First-principles data

SiC (polytype 3C, space group F-43m, dopant B, C-site dopant occupancy 3.7%, concentration 1.8×10²¹ cm⁻³), periodic dopants in the neutral charge state, lattice vectors of the r2SCAN-relaxed undoped host, spin-orbit effects omitted by LAK on r2SCAN geometries (remark: not checked against measurements; its carriers are neither clearly free nor bound; the valence band edge is ill-defined) -> calculated center of gravity of the minority-spin in-gap impurity band relative to the valence-band maximum 0.24 eV, calculated E_bottom(in-gap impurity band, minority spin) − E_VBM -0.16 eV, calculated highest energy of the dopant-induced gap band in the minority spin channel with respect to the VBM 0.54 eV, occupancy of the minority-spin in-gap impurity band 57 %, fraction of the minority-spin in-gap impurity band localized on B 20 %, contribution from the neighbours of B to the impurity band in the band gap (minority spin) 20 %
SiGe (F-43m) with N on 3.12% of the Ge sites (7.3×10²⁰ cm⁻³), ordered alloy, periodic array of neutral dopants, at the undoped r2SCAN lattice, site symmetry 3m, no spin-orbit coupling by LAK on r2SCAN geometries (remark: not checked against measurements) -> calculated center of gravity of the minority-spin in-gap impurity band relative to the valence-band maximum 1.05 eV, calculated E_bottom(in-gap impurity band, minority spin) − E_VBM 0.61 eV, calculated highest energy of the dopant-induced gap band in the minority spin channel with respect to the VBM 1.21 eV, occupancy of the minority-spin in-gap impurity band 0.0 %, fraction of the minority-spin in-gap impurity band localized on N 11 %, contribution from the neighbours of N to the impurity band in the band gap (minority spin) 29 %